DFT results

1. CuIr (space group No. 166): PET-OMAD-S (machine-learned potential) incompressibility 259 GPa
2. CrMo2W (space group No. 123): r2SCAN incompressibility 282 GPa